DFT results

ordered ZnSe0.25S0.75 (space group P-43m) was studied in Stillinger-Weber (force field), where its V/N equals 20.8 Å3/atom.